First-principles data

With RPBE, we obtain for the Σ59 (553)[1-10] symmetric tilt grain boundary in fcc Cu (pulled along its normal at 0 K with the lateral lattice held, 50-site bicrystal 2.5 Å across at its narrowest with boundaries 12 Å apart, 450 eV cutoff, strain counted from the clean bicrystal's length, tension positive) (remark: not fully relaxed) a normal stress σ_n (ε = 10.5%) of 6.8 GPa and a normal stress σ_n (ε = 12%) of 6.5 GPa.